DFT results

Calculations on NiAg2CuIr3 [Cm] with BLYP yield a theoretical Eg of 0.00 eV.

Calculations on neutral interstitial Pd (Pd(i)) in Sc3Pd2Zn3 [P-62m] (pure-element reservoirs, 24-atom supercell) with PBEsol yield an E_form of -1.49 eV.